r2SCAN+rVV10 on rev-vdW-DF2 geometries gives an ordered monolayer of the alcohol C12H26O (R-OH → RO* + ½ H2, R = dodecyl) on clean Mo(110) (4.09 molecules per nm², 2 per cell) (remark: this kind of calculation missed its lab check; such changes were mostly too negative) a work function shift relative to the uncoated surface of -2.06 eV.
optB88-vdW on rev-vdW-DF2 geometries predicts that an ordered monolayer of the phosphonic acid C11H25O3P (R-PO(OH)2 → RPO3H* + ½ H2, R = undecyl) on clean Cu(100) (4.51 molecules per nm², 2 per cell) (remark: this kind of calculation missed its lab check; such changes were mostly too negative; noisy by about 0.05 eV) has a work function shift relative to the uncoated surface of -0.83 eV.
optB88-vdW on rev-vdW-DF2 geometries predicts that an ordered monolayer of the sulfonic acid C6H6O3S (R-SO3H → RSO3* + H*, R = phenyl, H* on a surface anion) on Al2O3(0001) (α phase, clean surface) (2.56 molecules per nm², 1 per cell) (remark: this kind of calculation missed its lab check; such changes were mostly too negative) has a coating-induced vacuum level shift without band bending of 0.24 eV.
optB88-vdW on rev-vdW-DF2 geometries predicts that an ordered monolayer of the amine C4H11N (R-NH2 → RNH2*, R = butyl) on bare (-111)-oriented monoclinic HfO2 surface (2.29 molecules per nm², 1 per cell) (remark: this kind of calculation missed its lab check; such changes were mostly too negative) has a coating-induced vacuum level shift without band bending of -1.44 eV.
rev-vdW-DF2 gives an ordered monolayer of the phosphonic acid C10H6F17O3P (R-PO(OH)2 → RPO3* + H2, R = 1H,1H,2H,2H-perfluorodecyl) on bare W(110) (2.83 molecules per nm², 1 per cell) (remark: this kind of calculation missed its lab check; such changes were mostly too negative) a work function shift relative to the uncoated surface of -0.74 eV.
r2SCAN+rVV10 on rev-vdW-DF2 geometries gives an ordered monolayer of the sulfonic acid C4H10O3S (R-SO3H → RSO3* + ½ H2, R = butyl) on bare Co(0001) (3.81 molecules per nm², 1 per cell) (remark: this kind of calculation missed its lab check; such changes were mostly too negative) a work function shift relative to the uncoated surface of -0.60 eV.
r2SCAN+rVV10 on rev-vdW-DF2 geometries predicts that an ordered monolayer of the carboxylic acid C7H5F9O2 (R-COOH → RCOO* + H*, R = 1H,1H,2H,2H-perfluorohexyl, H* on a surface anion) on clean Cu2O(111) surface (2.15 molecules per nm², 2 per cell) (remark: this kind of calculation missed its lab check; such changes were mostly too negative; a non-stoichiometric surface may be more stable; protons moved, so the layer isn't quite the equation's product; includes a rearrangement of the surface) has a coating-induced vacuum level shift without band bending of -0.46 eV.
r2SCAN+rVV10 on rev-vdW-DF2 geometries gives an ordered monolayer of the thiol C11H24S (R-SH → RS* + H*, R = undecyl, H* on a surface anion) on bare anatase TiO2(101) (3.45 molecules per nm², 2 per cell) (remark: this kind of calculation missed its lab check; such changes were mostly too negative; protons moved, so the layer isn't quite the equation's product) a coating-induced vacuum level shift without band bending of -1.07 eV.